Relaxed structures from a DFT study of the ligand transfer F* + SnCl4 → Cl* + SnFCl3, which hands Cl to a top Al atom (originally bonded to 6 F) on α-AlF3(01-12) at its sixfold site

They can include metastable forms and reference structures, such as a clean host or a free molecule. Learned potentials proposed many of the starting structures, and made any amorphous part.

A slab (Al48Cl4F144Sn), relaxed in r2SCAN+rVV10 with the first 56 atoms held:
197
Lattice="13.872 0 0 0.5614 13.8607 0 0 0 30" pbc="T T F"
F 6.68 0.451 6
F 13.616 0.451 6.001
F 3.353 3.916 6
F 10.285 3.914 6.001
F 6.958 7.379 6.001
F 13.898 7.383 6
F 3.633 10.847 6
F 10.57 10.849 6
F 1.965 0.369 7.363
F 8.901 0.369 7.363
F 3.991 1.794 7.396
F 10.927 1.794 7.397
F 5.574 3.834 7.363
F 12.509 3.834 7.362
F 0.663 5.26 7.395
F 7.6 5.259 7.396
F 2.246 7.3 7.363
F 9.181 7.299 7.362
F 4.272 8.725 7.396
F 11.207 8.725 7.395
F 5.854 10.765 7.363
F 12.791 10.765 7.363
F 0.944 12.19 7.396
F 7.88 12.19 7.396
Al 0.153 0.141 7.579
Al 7.089 0.141 7.579
Al 3.762 3.606 7.579
Al 10.697 3.606 7.58
Al 0.434 7.072 7.579
Al 7.37 7.071 7.579
Al 4.042 10.536 7.579
Al 10.978 10.537 7.579
Al 3.605 0.18 7.966
Al 10.541 0.18 7.967
Al 0.277 3.646 7.966
Al 7.214 3.645 7.967
Al 3.886 7.111 7.966
Al 10.822 7.111 7.965
Al 0.559 10.576 7.966
Al 7.494 10.576 7.966
F 6.93 1.913 8.076
F 13.866 1.913 8.076
F 2.002 3.298 8.083
F 8.938 3.297 8.086
F 3.603 5.378 8.076
F 10.539 5.378 8.075
F 5.611 6.763 8.085
F 12.546 6.763 8.082
F 7.211 8.843 8.075
F 14.147 8.843 8.077
F 2.283 10.227 8.084
F 9.219 10.228 8.083
F 3.883 12.308 8.076
F 10.819 12.308 8.077
F 5.891 13.693 8.084
F 12.827 13.693 8.084
F 4.137 3.342 9.421
F 0.81 6.805 9.424
F 7.748 6.808 9.42
F 4.42 10.272 9.425
F 11.359 10.258 9.416
F 1.103 13.73 9.418
F 11.062 3.351 9.453
F 8.015 13.75 9.452
F 3.312 0.605 9.62
F 10.219 0.618 9.603
F 6.908 4.066 9.613
F 13.837 4.068 9.615
F 3.567 7.538 9.614
F 10.509 7.519 9.618
F 7.181 10.997 9.615
F 14.117 11.001 9.615
F 11.502 12.4 10.842
F 5.469 0.607 10.939
F 12.402 0.592 10.85
F 0.679 2.013 10.878
F 7.604 2.012 10.924
F 2.124 4.067 10.871
F 9.073 4.062 10.921
F 4.269 5.488 10.88
F 11.206 5.47 10.935
F 5.73 7.538 10.87
F 12.67 7.523 10.876
F 0.944 8.946 10.883
F 7.885 8.949 10.877
F 2.41 10.996 10.879
F 9.348 10.99 10.873
F 4.562 12.415 10.887
Al 0.281 0.277 11.13
Al 3.874 3.746 11.137
Al 0.548 7.204 11.14
Al 7.483 7.214 11.135
Al 4.164 10.676 11.142
Al 11.098 10.666 11.127
Al 7.22 0.272 11.203
Al 10.82 3.73 11.206
Al 10.686 0.268 11.304
Al 7.345 3.752 11.339
Al 4.019 7.216 11.349
Al 0.697 10.675 11.348
Al 3.751 0.285 11.36
Al 0.416 3.742 11.352
Al 10.955 7.204 11.355
Al 7.633 10.674 11.353
F 3.485 2.048 11.615
F 10.439 2.013 11.627
F 5.587 3.43 11.6
F 12.549 3.399 11.614
F 7.087 5.521 11.594
F 14.038 5.506 11.617
F 2.266 6.891 11.613
F 9.197 6.894 11.615
F 3.769 8.978 11.615
F 10.71 8.973 11.608
F 5.879 10.347 11.615
F 12.815 10.353 11.61
F 7.383 12.425 11.623
F 14.32 12.44 11.613
F 2.555 13.814 11.61
F 9.514 13.788 11.605
F 13.835 0.743 12.868
F 3.55 4.215 12.87
F 7.164 7.687 12.868
F 14.114 7.672 12.878
F 3.854 11.143 12.878
F 10.793 11.141 12.865
F 6.987 0.667 12.962
F 7.716 3.521 13.041
F 10.571 4.126 12.967
F 11.678 13.805 13.012
F 4.125 0.016 13.078
F 0.804 3.469 13.075
F 4.404 6.942 13.071
F 11.352 6.955 13.068
F 1.085 10.404 13.07
F 8.027 10.4 13.075
F 2.131 0.653 14.404
F 9.121 0.664 14.424
F 11.218 2.076 14.405
F 4.279 2.168 14.428
F 5.697 4.178 14.371
F 0.934 5.609 14.421
F 7.879 5.638 14.398
F 2.389 7.572 14.429
F 9.326 7.605 14.398
F 4.547 9.083 14.4
F 11.498 9.068 14.396
F 6.01 11.044 14.427
F 12.943 11.036 14.415
F 1.241 12.54 14.403
F 8.195 12.525 14.443
Al 0.401 0.416 14.508
Al 3.968 3.9 14.517
F 12.672 4.089 14.454
Al 0.646 7.345 14.528
Al 7.586 7.368 14.514
Al 4.267 10.82 14.527
Al 11.202 10.791 14.507
Al 7.357 0.407 14.698
Al 10.931 3.837 14.701
Al 10.866 0.346 14.766
Al 7.45 3.897 14.84
Al 3.896 0.408 14.913
Al 0.55 3.861 14.92
Al 4.159 7.339 14.913
Al 11.085 7.325 14.898
Al 0.841 10.792 14.907
Al 7.777 10.802 14.918
F 7.103 2.128 15.008
F 9.219 3.499 15.025
F 5.664 0.071 15.094
F 12.634 0.059 15.067
F 0.244 2.046 15.142
F 2.348 3.552 15.092
F 3.829 5.541 15.142
F 10.738 5.556 15.086
F 5.96 7.029 15.093
F 12.892 7.018 15.102
F 0.519 8.996 15.131
F 7.453 9.004 15.132
F 2.636 10.483 15.098
F 9.587 10.477 15.106
F 4.122 12.462 15.133
F 11.076 12.455 15.101
F 7.195 4.274 16.445
F 10.661 0.684 16.473
F 3.579 0.823 16.493
F 0.304 4.273 16.514
F 3.886 7.777 16.493
F 10.802 7.76 16.479
F 0.54 11.23 16.483
F 7.482 11.186 16.511
Cl 7.862 0.309 17.139
Cl 11.191 3.447 17.131
Sn 9.641 1.758 17.99
Cl 8.291 3.195 19.159
Cl 10.8 0.53 19.527

A slab (Al48Cl4F144Sn), relaxed in r2SCAN+rVV10 with the first 56 atoms held:
197
Lattice="13.872 0 0 0.5614 13.8607 0 0 0 30" pbc="T T F"
F 6.68 0.451 6
F 13.616 0.451 6.001
F 3.353 3.916 6
F 10.285 3.914 6.001
F 6.958 7.379 6.001
F 13.898 7.383 6
F 3.633 10.847 6
F 10.57 10.849 6
F 1.965 0.369 7.363
F 8.901 0.369 7.363
F 3.991 1.794 7.396
F 10.927 1.794 7.397
F 5.574 3.834 7.363
F 12.509 3.834 7.362
F 0.663 5.26 7.395
F 7.6 5.259 7.396
F 2.246 7.3 7.363
F 9.181 7.299 7.362
F 4.272 8.725 7.396
F 11.207 8.725 7.395
F 5.854 10.765 7.363
F 12.791 10.765 7.363
F 0.944 12.19 7.396
F 7.88 12.19 7.396
Al 0.153 0.141 7.579
Al 7.089 0.141 7.579
Al 3.762 3.606 7.579
Al 10.697 3.606 7.58
Al 0.434 7.072 7.579
Al 7.37 7.071 7.579
Al 4.042 10.536 7.579
Al 10.978 10.537 7.579
Al 3.605 0.18 7.966
Al 10.541 0.18 7.967
Al 0.277 3.646 7.966
Al 7.214 3.645 7.967
Al 3.886 7.111 7.966
Al 10.822 7.111 7.965
Al 0.559 10.576 7.966
Al 7.494 10.576 7.966
F 6.93 1.913 8.076
F 13.866 1.913 8.076
F 2.002 3.298 8.083
F 8.938 3.297 8.086
F 3.603 5.378 8.076
F 10.539 5.378 8.075
F 5.611 6.763 8.085
F 12.546 6.763 8.082
F 7.211 8.843 8.075
F 14.147 8.843 8.077
F 2.283 10.227 8.084
F 9.219 10.228 8.083
F 3.883 12.308 8.076
F 10.819 12.308 8.077
F 5.891 13.693 8.084
F 12.827 13.693 8.084
F 4.136 3.342 9.421
F 0.81 6.805 9.423
F 7.747 6.809 9.42
F 4.42 10.272 9.425
F 11.359 10.258 9.416
F 1.103 13.73 9.418
F 11.062 3.351 9.453
F 8.016 13.751 9.452
F 3.311 0.605 9.62
F 10.219 0.618 9.603
F 6.909 4.065 9.614
F 13.838 4.067 9.615
F 3.566 7.539 9.613
F 10.508 7.519 9.618
F 7.181 10.996 9.616
F 14.118 11.001 9.615
F 11.502 12.4 10.842
F 5.47 0.607 10.938
F 12.402 0.592 10.85
F 0.68 2.013 10.879
F 7.604 2.013 10.928
F 2.125 4.067 10.874
F 9.072 4.062 10.924
F 4.268 5.488 10.879
F 11.206 5.47 10.932
F 5.729 7.54 10.87
F 12.669 7.523 10.874
F 0.943 8.946 10.884
F 7.884 8.948 10.88
F 2.41 10.996 10.88
F 9.348 10.989 10.874
F 4.562 12.415 10.886
Al 0.281 0.276 11.13
Al 3.875 3.746 11.137
Al 0.547 7.204 11.14
Al 7.482 7.213 11.135
Al 4.164 10.676 11.142
Al 11.098 10.666 11.127
Al 7.22 0.272 11.203
Al 10.821 3.73 11.205
Al 10.687 0.268 11.304
Al 7.345 3.753 11.34
Al 4.018 7.216 11.348
Al 0.697 10.675 11.349
Al 3.751 0.285 11.36
Al 0.417 3.742 11.354
Al 10.954 7.204 11.354
Al 7.633 10.674 11.354
F 3.485 2.048 11.616
F 10.44 2.013 11.627
F 5.587 3.431 11.6
F 12.55 3.398 11.613
F 7.085 5.521 11.593
F 14.037 5.506 11.617
F 2.265 6.89 11.612
F 9.197 6.893 11.614
F 3.768 8.979 11.615
F 10.71 8.973 11.607
F 5.878 10.347 11.615
F 12.814 10.353 11.61
F 7.383 12.424 11.623
F 14.32 12.44 11.614
F 2.555 13.814 11.609
F 9.514 13.788 11.604
F 13.836 0.743 12.869
F 3.557 4.216 12.871
F 7.162 7.682 12.87
F 14.109 7.671 12.877
F 3.855 11.143 12.879
F 10.793 11.141 12.864
F 6.987 0.664 12.961
F 7.708 3.529 13.045
F 10.576 4.127 12.965
F 11.679 13.804 13.012
F 4.126 0.013 13.077
F 0.805 3.471 13.077
F 4.405 6.945 13.069
F 11.351 6.953 13.066
F 1.085 10.403 13.071
F 8.025 10.399 13.076
F 2.131 0.653 14.404
F 9.122 0.662 14.422
F 11.223 2.076 14.404
F 4.279 2.166 14.42
F 5.698 4.177 14.403
F 0.935 5.61 14.428
F 7.872 5.637 14.42
F 2.386 7.578 14.413
F 9.322 7.603 14.394
F 4.545 9.084 14.405
F 11.497 9.067 14.392
F 6.01 11.043 14.435
F 12.943 11.035 14.414
F 1.242 12.539 14.402
F 8.197 12.523 14.442
Al 0.402 0.415 14.509
Al 3.967 3.898 14.52
F 12.674 4.09 14.458
Al 0.643 7.346 14.527
Al 7.582 7.369 14.518
Al 4.266 10.822 14.528
Al 11.202 10.79 14.506
Al 7.358 0.405 14.696
Al 10.933 3.836 14.699
Al 10.867 0.346 14.766
Al 3.897 0.409 14.91
Al 0.552 3.86 14.924
Al 7.454 3.891 14.851
Al 4.151 7.34 14.907
Al 11.082 7.324 14.895
Al 0.841 10.792 14.908
Al 7.779 10.802 14.921
F 7.102 2.124 15.004
F 9.224 3.492 15.013
F 5.665 0.069 15.093
F 12.635 0.057 15.068
F 0.244 2.045 15.142
F 2.35 3.549 15.096
F 3.819 5.544 15.133
F 10.736 5.555 15.084
F 5.952 7.034 15.094
F 12.889 7.018 15.101
F 0.518 8.996 15.134
F 7.453 9.004 15.138
F 2.636 10.485 15.1
F 9.588 10.475 15.106
F 4.121 12.464 15.133
F 11.077 12.454 15.101
F 10.66 0.686 16.471
F 3.582 0.828 16.489
F 7.231 4.242 16.466
F 0.306 4.269 16.519
F 3.86 7.771 16.487
F 10.795 7.761 16.475
F 0.538 11.232 16.483
F 7.491 11.191 16.513
Cl 7.861 0.315 17.142
Cl 11.177 3.451 17.135
Sn 9.644 1.752 17.999
Cl 8.305 3.17 19.206
Cl 10.819 0.511 19.514

A slab (Al48Cl4F144Sn), relaxed in r2SCAN+rVV10 with the first 56 atoms held:
197
Lattice="13.872 0 0 0.5614 13.8607 0 0 0 30" pbc="T T F"
F 6.68 0.451 6
F 13.616 0.451 6.001
F 3.353 3.916 6
F 10.285 3.914 6.001
F 6.958 7.379 6.001
F 13.898 7.383 6
F 3.633 10.847 6
F 10.57 10.849 6
F 1.965 0.369 7.363
F 8.901 0.369 7.363
F 3.991 1.794 7.396
F 10.927 1.794 7.397
F 5.574 3.834 7.363
F 12.509 3.834 7.362
F 0.663 5.26 7.395
F 7.6 5.259 7.396
F 2.246 7.3 7.363
F 9.181 7.299 7.362
F 4.272 8.725 7.396
F 11.207 8.725 7.395
F 5.854 10.765 7.363
F 12.791 10.765 7.363
F 0.944 12.19 7.396
F 7.88 12.19 7.396
Al 0.153 0.141 7.579
Al 7.089 0.141 7.579
Al 3.762 3.606 7.579
Al 10.697 3.606 7.58
Al 0.434 7.072 7.579
Al 7.37 7.071 7.579
Al 4.042 10.536 7.579
Al 10.978 10.537 7.579
Al 3.605 0.18 7.966
Al 10.541 0.18 7.967
Al 0.277 3.646 7.966
Al 7.214 3.645 7.967
Al 3.886 7.111 7.966
Al 10.822 7.111 7.965
Al 0.559 10.576 7.966
Al 7.494 10.576 7.966
F 6.93 1.913 8.076
F 13.866 1.913 8.076
F 2.002 3.298 8.083
F 8.938 3.297 8.086
F 3.603 5.378 8.076
F 10.539 5.378 8.075
F 5.611 6.763 8.085
F 12.546 6.763 8.082
F 7.211 8.843 8.075
F 14.147 8.843 8.077
F 2.283 10.227 8.084
F 9.219 10.228 8.083
F 3.883 12.308 8.076
F 10.819 12.308 8.077
F 5.891 13.693 8.084
F 12.827 13.693 8.084
F 4.138 3.341 9.423
F 11.076 3.339 9.42
F 0.814 6.805 9.424
F 7.747 6.803 9.423
F 4.406 10.271 9.42
F 11.337 10.276 9.444
F 1.096 13.731 9.418
F 8.011 13.75 9.451
F 3.304 0.609 9.615
F 10.222 0.6 9.611
F 6.899 4.057 9.619
F 13.833 4.07 9.614
F 3.575 7.537 9.615
F 10.513 7.528 9.617
F 7.203 11.011 9.608
F 14.146 10.996 9.62
F 5.459 0.604 10.929
F 12.394 0.596 10.854
F 0.664 2.015 10.879
F 7.597 2.009 10.933
F 2.124 4.066 10.874
F 9.06 4.062 10.873
F 4.276 5.484 10.877
F 11.213 5.474 10.883
F 5.74 7.532 10.887
F 12.681 7.522 10.88
F 0.978 8.941 10.892
F 7.893 8.941 10.871
F 2.421 11.006 10.924
F 4.555 12.413 10.881
F 11.5 12.4 10.895
F 9.352 10.981 10.975
Al 0.267 0.273 11.133
Al 3.876 3.745 11.14
Al 10.812 3.736 11.136
Al 0.559 7.205 11.143
Al 7.494 7.204 11.14
Al 4.165 10.672 11.141
Al 7.21 0.269 11.201
Al 11.12 10.66 11.187
Al 3.738 0.285 11.35
Al 10.68 0.274 11.335
Al 0.412 3.742 11.349
Al 4.024 7.211 11.349
Al 7.62 10.669 11.329
Al 7.347 3.743 11.356
Al 10.966 7.201 11.354
Al 0.707 10.67 11.365
F 3.481 2.05 11.612
F 10.425 2.041 11.598
F 5.59 3.429 11.617
F 12.531 3.418 11.61
F 7.098 5.511 11.612
F 14.039 5.506 11.617
F 2.274 6.877 11.615
F 9.209 6.877 11.612
F 3.766 8.973 11.619
F 10.717 8.953 11.626
F 5.871 10.323 11.553
F 12.846 10.311 11.59
F 7.367 12.419 11.619
F 14.313 12.434 11.617
F 2.545 13.814 11.597
F 9.498 13.795 11.61
F 13.836 0.732 12.87
F 3.559 4.219 12.876
F 10.501 4.192 12.875
F 7.197 7.675 12.884
F 14.124 7.67 12.883
F 3.963 11.134 12.905
F 10.936 11.078 12.926
F 11.099 0.049 13.04
F 6.95 0.662 12.958
F 4.093 0.013 13.065
F 0.802 3.465 13.068
F 7.741 3.496 13.07
F 4.416 6.929 13.067
F 11.358 6.916 13.073
F 1.089 10.411 13.093
F 7.827 10.364 13.069
F 2.102 0.665 14.409
F 9.06 0.673 14.39
F 11.209 2.146 14.447
F 4.256 2.16 14.417
F 5.712 4.136 14.404
F 12.656 4.101 14.405
F 0.953 5.602 14.403
F 7.895 5.603 14.418
F 2.407 7.568 14.427
F 9.346 7.568 14.419
F 11.567 9.029 14.447
F 4.585 9.074 14.362
F 8.123 12.47 14.432
Al 0.366 0.41 14.522
Al 3.974 3.895 14.524
Al 10.91 3.877 14.524
Al 0.662 7.337 14.53
Al 7.608 7.329 14.528
F 12.979 11.062 14.504
F 1.251 12.536 14.453
Al 4.27 10.799 14.573
Al 7.332 0.379 14.682
Al 11.246 10.77 14.659
F 9.538 10.348 14.803
F 6.02 11.007 14.824
Al 3.858 0.41 14.895
Al 10.811 0.395 14.859
Al 0.545 3.858 14.906
Al 7.477 3.86 14.903
Al 4.176 7.332 14.897
Al 11.12 7.311 14.915
Al 7.815 10.733 14.862
Al 0.853 10.787 14.948
F 5.624 0.061 15.042
F 10.955 12.493 14.978
F 12.611 0.058 15.064
F 0.223 2.057 15.129
F 7.122 2.094 15.086
F 9.283 3.545 15.102
F 2.347 3.561 15.1
F 3.845 5.541 15.144
F 10.785 5.516 15.128
F 5.974 7.008 15.084
F 12.917 6.983 15.115
F 0.53 8.98 15.146
F 2.653 10.439 15.109
F 4.084 12.462 15.109
F 7.465 8.966 15.192
F 10.583 0.697 16.485
F 3.58 0.804 16.488
F 0.25 4.283 16.485
F 7.185 4.282 16.487
F 10.8 7.681 16.506
F 3.921 7.806 16.471
F 0.634 11.181 16.549
F 8.012 11.099 16.567
Cl 7.698 0.098 17.111
Cl 11.167 10.671 17.138
Sn 9.385 12.037 18.043
Cl 10.74 13.258 19.449
Cl 8.112 10.82 19.504

A slab (Al48Cl4F144Sn), relaxed in r2SCAN+rVV10 with the first 56 atoms held:
197
Lattice="13.872 0 0 0.5614 13.8607 0 0 0 30" pbc="T T F"
F 6.68 0.451 6
F 13.616 0.451 6.001
F 3.353 3.916 6
F 10.285 3.914 6.001
F 6.958 7.379 6.001
F 13.898 7.383 6
F 3.633 10.847 6
F 10.57 10.849 6
F 1.965 0.369 7.363
F 8.901 0.369 7.363
F 3.991 1.794 7.396
F 10.927 1.794 7.397
F 5.574 3.834 7.363
F 12.509 3.834 7.362
F 0.663 5.26 7.395
F 7.6 5.259 7.396
F 2.246 7.3 7.363
F 9.181 7.299 7.362
F 4.272 8.725 7.396
F 11.207 8.725 7.395
F 5.854 10.765 7.363
F 12.791 10.765 7.363
F 0.944 12.19 7.396
F 7.88 12.19 7.396
Al 0.153 0.141 7.579
Al 7.089 0.141 7.579
Al 3.762 3.606 7.579
Al 10.697 3.606 7.58
Al 0.434 7.072 7.579
Al 7.37 7.071 7.579
Al 4.042 10.536 7.579
Al 10.978 10.537 7.579
Al 3.605 0.18 7.966
Al 10.541 0.18 7.967
Al 0.277 3.646 7.966
Al 7.214 3.645 7.967
Al 3.886 7.111 7.966
Al 10.822 7.111 7.965
Al 0.559 10.576 7.966
Al 7.494 10.576 7.966
F 6.93 1.913 8.076
F 13.866 1.913 8.076
F 2.002 3.298 8.083
F 8.938 3.297 8.086
F 3.603 5.378 8.076
F 10.539 5.378 8.075
F 5.611 6.763 8.085
F 12.546 6.763 8.082
F 7.211 8.843 8.075
F 14.147 8.843 8.077
F 2.283 10.227 8.084
F 9.219 10.228 8.083
F 3.883 12.308 8.076
F 10.819 12.308 8.077
F 5.891 13.693 8.084
F 12.827 13.693 8.084
F 4.14 3.342 9.425
F 11.075 3.333 9.421
F 0.817 6.798 9.42
F 7.747 6.805 9.424
F 4.422 10.27 9.42
F 1.094 13.735 9.423
F 8.027 13.74 9.424
F 11.34 10.284 9.456
F 3.292 0.607 9.615
F 10.231 0.591 9.62
F 6.901 4.069 9.616
F 13.837 4.069 9.616
F 3.578 7.533 9.617
F 10.5 7.539 9.606
F 7.194 11.003 9.614
F 14.122 10.998 9.616
F 5.454 0.606 10.877
F 12.393 0.595 10.874
F 0.667 2.016 10.884
F 7.602 2.02 10.884
F 2.13 4.065 10.88
F 9.065 4.064 10.885
F 4.279 5.483 10.886
F 11.211 5.472 10.852
F 5.743 7.532 10.89
F 12.676 7.516 10.87
F 0.96 8.939 10.873
F 7.885 8.946 10.885
F 2.413 10.994 10.867
F 9.353 10.994 10.93
F 4.556 12.416 10.88
F 11.492 12.404 10.933
Al 0.27 0.273 11.14
Al 7.206 0.281 11.142
Al 3.881 3.744 11.142
Al 10.817 3.737 11.138
Al 0.56 7.205 11.133
Al 7.493 7.207 11.142
Al 4.161 10.675 11.136
Al 11.105 10.664 11.214
Al 10.959 7.199 11.318
Al 7.632 10.682 11.346
Al 3.742 0.283 11.351
Al 10.679 0.275 11.358
Al 0.417 3.743 11.351
Al 7.351 3.746 11.353
Al 4.029 7.213 11.354
Al 0.703 10.67 11.352
F 3.491 2.047 11.616
F 10.428 2.045 11.61
F 5.597 3.423 11.616
F 12.535 3.424 11.613
F 7.099 5.508 11.613
F 14.042 5.508 11.615
F 2.275 6.883 11.615
F 9.211 6.873 11.603
F 10.713 8.944 11.621
F 3.774 8.975 11.615
F 12.835 10.326 11.612
F 5.875 10.353 11.598
F 7.372 12.447 11.608
F 14.324 12.435 11.617
F 2.551 13.819 11.611
F 9.482 13.823 11.615
F 6.891 0.749 12.879
F 13.837 0.744 12.876
F 3.574 4.212 12.88
F 10.518 4.218 12.88
F 7.218 7.656 12.887
F 14.118 7.669 12.87
F 3.852 11.141 12.872
F 11.336 6.851 13.034
F 10.847 11.069 12.965
F 4.13 0.011 13.071
F 11.082 0.035 13.069
F 0.807 3.478 13.073
F 7.738 3.477 13.075
F 4.428 6.943 13.073
F 1.124 10.389 13.061
F 7.987 10.42 13.059
F 11.474 8.988 14.276
F 2.115 0.646 14.42
F 9.054 0.662 14.377
F 11.206 2.147 14.396
F 4.263 2.151 14.405
F 5.726 4.105 14.433
F 12.665 4.113 14.413
F 0.959 5.611 14.421
F 7.88 5.614 14.404
F 2.415 7.576 14.401
F 4.561 9.083 14.413
F 12.986 11.02 14.365
F 5.992 11.068 14.412
F 1.229 12.544 14.41
F 8.154 12.556 14.427
Al 0.372 0.414 14.524
Al 7.313 0.429 14.528
Al 3.982 3.886 14.529
Al 10.926 3.881 14.529
Al 0.68 7.348 14.512
F 9.35 7.553 14.537
Al 4.256 10.821 14.523
Al 7.587 7.345 14.551
Al 11.255 10.752 14.701
Al 11.143 7.307 14.803
Al 3.879 0.405 14.912
Al 10.806 0.393 14.907
Al 0.558 3.86 14.913
Al 7.492 3.871 14.916
Al 4.172 7.337 14.912
Al 0.832 10.795 14.905
Al 7.754 10.805 14.882
F 9.516 10.433 15.042
F 5.681 0.107 15.098
F 12.614 0.093 15.095
F 0.242 2.065 15.126
F 7.191 2.074 15.141
F 2.356 3.559 15.108
F 9.298 3.585 15.093
F 3.851 5.535 15.131
F 5.963 7.006 15.114
F 12.913 7 15.068
F 0.531 8.979 15.136
F 7.408 9.006 15.067
F 2.637 10.481 15.095
F 4.122 12.468 15.133
F 11.046 12.487 15.079
F 10.814 5.546 15.16
F 11.568 10.295 16.419
F 3.594 0.834 16.492
F 0.25 4.286 16.491
F 7.217 4.309 16.496
F 3.871 7.757 16.492
F 10.982 7.794 16.474
F 0.569 11.208 16.492
F 7.486 11.178 16.483
Cl 10.417 0.96 16.942
Cl 8.494 8.233 17.913
Sn 10.532 9.337 17.939
Cl 9.983 11.409 18.747
Cl 12.195 8.45 19.218
